DFT results

With HSEsol, we obtain for Cu2ClI (space group Pmc21) a computed band gap Eg of 2.3 eV.
Calculations on triclinic Zn₄SiGe₃N₈ (space group P1) (+1.2% uniaxial strain along [010]) with GGA-PBE yield an average electron effective mass of 0.21 m0.
With PBE0, we obtain for rhombohedral BiCrO₃ (space group R32) (-1% uniaxial strain along [0001]) a net spin moment of 0.6 μ_B/atom. As measured, unstrained BiCrO3 (C2/c) has a saturation moment per atom of 0.01 μB (in a saturating field, approximate weak net moment of antiferromagnet, below 120 K).
With GGA-PBE, we obtain for a two-dimensional (2D) nanosheet of In₂Ga₂SSe₃ (-1.5% biaxial strain in its plane) a computed smallest direct gap of 1.959 eV.
With MACE-MPA-0 (machine-learned potential), we obtain for monoclinic CoPdSi₂ (space group P2₁/m) a minimum optical phonon frequency ω_min at the Γ point (imaginary modes negative) of 110.2 cm^-1.
Calculations on rhombohedral BiSb (space group R3m) (+4.5% biaxial strain in the (11-20) plane, other dimensions held) with GGA-PBEsol yield a computed band gap Eg of 0.0 eV.
Calculations on orthorhombic InGaAl₄As₆ (space group C222) (+2.4% biaxial strain in the (001) plane, other dimensions held) with HSE06@PBE yield a computed band gap Eg of 1.5 eV.
Calculations on InGa3N2As2 (space group Pm) (-0.5% uniaxial strain along [010]) with GGA-PBEsol yield a DOS within ~0.2 eV of EF of 0.124 states/eV per atom.
Calculations on trigonal ordered Cd₀.₅Zn₀.₅S (space group P3m1) (+1% biaxial strain in the (10-10) plane) with GGA-PBEsol yield an average electron effective mass of 0.14 m0.
Calculations on cubic Ag₃Hg (space group Pm3̄m) with GGA-PBEsol yield a crystal density of 12.35 g/cm3, a mean nearest-neighbor separation of 2.921 Å, a unit-cell edge length a of 4.131 Å and a mean bond length between the Ag site and its 12 nearest neighbours of 2.921 Å. In the lab, Ag3Hg (luanheite, hexagonal) shows a density of 12.5 g/cm³.
With SevenNet-0 (machine-learned potential), we obtain for K2TaNbO6 (space group Fm-3m) an average volume per atom of 13 Å³ per atom.
With PBE+rVV10L, we obtain for rhombohedral ZrNb₃C₄ (space group R3̄m) a computed band gap Eg of 0.0 eV.
With GW (G0W0 from PBE), we obtain for wurtzite ZnS (space group P63mc) a computed smallest direct gap of 3.434 eV. In the lab, it shows a band gap of 3.91 eV (2H, 2 K, gap at Gamma).
Calculations on rhombohedral TaNbMo₃ (space group R3m) with r²SCAN yield a DOS within ~0.2 eV of EF of 0.475 states/eV per atom.
Calculations on tetragonal TaNiGe₂ (space group I4/mmm) with GGA-PBEsol yield a crystal density of 10.97 g/cm3, a mean nearest-neighbor separation of 2.652 Å, a unit-cell edge length a of 3.751 Å, a unit-cell parameter c of 8.281 Å and a mean bond length between the Ge site and its 12 nearest neighbours of 2.746 Å.
With PBE+D3(BJ), we obtain for monoclinic ordered Hf₀.₅Zr₀.₅Cl₄ (space group P2) (-1.5% biaxial strain in the (001) plane) an E_strained − E_unstrained of 1.849 meV/atom and a ⟨σ∥⟩ (tension positive) of -0.584 GPa.